DFT results

| compound | space group | case | functional | remark | result |
|---|---|---|---|---|---|
| Mg5Ag6Al intermetallic | C2/m, #12 | neutral Al-on-Ag antisite (next to 6 Ag, 1 Al and 7 Mg), 24-site supercell | HSE06 hybrid DFT | - | density of states N(E) averaged over approximately EF ± 0.4 eV 0.236 states/eV per atom |
| Zr3Co8In intermetallic | P3m1, #156 | - | HSE06 hybrid DFT | - | density of states N(E) averaged over approximately EF ± 0.4 eV 0.385 states/eV per atom; near-EF spin polarization 0.09 %; maximum local spin moment 2.008 μB |
| In5N3P2 | Cm, #8 | Hg on the In site (site 3 of 5), on 1 of 15 sublattice sites | DFT (PBEsol) | - | density of states N(E) averaged over approximately EF ± 0.4 eV 0.130 states/eV per atom |
| Nb3In | P4/mmm | Ga substituting for In, 1 in 8 | r2SCAN meta-GGA | - | density of states N(E) averaged over approximately EF ± 0.4 eV 0.619 states/eV per atom |
| Ti5In11 intermetallic | P4mm, #99 | Ge on the In site (site 6 of 7), on 1 of 22 sublattice sites | OFR2 | - | density of states N(E) averaged over approximately EF ± 0.4 eV 0.549 states/eV per atom |
| Ni5As (nickel arsenide) | C2/m, #12 | Sb on the As site, on 1 of 6 sublattice sites | DFT (PBEsol) | - | density of states N(E) averaged over approximately EF ± 0.4 eV 1.310 states/eV per atom |
| Rh3Ni2 intermetallic | I4/mmm, #139 | neutral Ni-on-Rh antisite (next to 8 Ni and 4 Rh), 25-site supercell | HSE06 hybrid DFT | doubtful: the cells may be in different spin or electronic states, so their differences needn't come from the stated change | density of states N(E) averaged over approximately EF ± 0.4 eV 0.527 states/eV per atom |
| Ti3Pd | Pm-3n | V substituting for Ti, 1 in 24 | r2SCAN meta-GGA | - | density of states N(E) averaged over approximately EF ± 0.4 eV 1.202 states/eV per atom |